DFT results

Task: estimate the r2SCAN meta-GGA result for Ca2CoZnO2Se2 (P3m1) (remark: not the ground state).
Answer: ΔEf -1.89 eV per atom

Q: What does DFT (PBEsol) give for Zr2N (R-3m)?
A: The ΔEf is -1.32 eV per atom.

Q: What does r2SCAN meta-GGA give for LuGe2TaO8 (I-4)?
A: The ΔEf is -2.63 eV per atom.

Q: What does GAM give for YAlGa (P-6m2) (remark: doubtful: it relaxed to a cell whose proportions differ from the given one's by over 8%)?
A: The ΔEf is -0.47 eV per atom.

Task: estimate the TM result for YTiSe (P4/nmm).
Answer: ΔEf -1.09 eV per atom

Q: What does MS1 give for Pd6Te3Se (R3)?
A: The ΔEf is -0.44 eV per atom.

Q: What does PET-MAD-S 1.6 (machine-learned potential) give for Ta2W2Nb (C2/m)?
A: The ΔEf is -0.05 eV per atom.

Task: estimate the r2SCAN+SOC result for LaGaSiN (P4/nmm).
Answer: ΔEf -0.77 eV per atom

Task: estimate the MACE-MPA-0 (machine-learned potential) result for K3Au2Br (P4/mmm).
Answer: ΔEf -0.80 eV per atom

Q: What does HSE06 hybrid DFT give for Al3BiSb2O6 (C2/m)?
A: The ΔEf is -1.92 eV per atom.

Q: What does r2SCAN+SOC give for InGa5Sb6 (P3m1) (remark: doubtful: it includes the strain energy of another functional's geometry)?
A: The ΔEf is -0.21 eV per atom.

Q: What does HSE06+D3(BJ) give for SnPtS2Se2 (P-3m1)?
A: The ΔEf is -0.53 eV per atom.

Task: estimate the optB86b-vdW result for AgCuFe2O4 (P-6m2) (remark: doubtful: it includes the strain energy of another functional's geometry).
Answer: ΔEf -1.07 eV per atom

Q: What does LAK give for Li3VO4 (P-43m)?
A: The ΔEf is -2.60 eV per atom.

Q: What does r2SCAN+SOC give for VPd (P4/mmm)?
A: The ΔEf is -0.19 eV per atom.

Q: What does r2SCAN meta-GGA give for K2HgSiS3Se (Cm)?
A: The ΔEf is -0.94 eV per atom.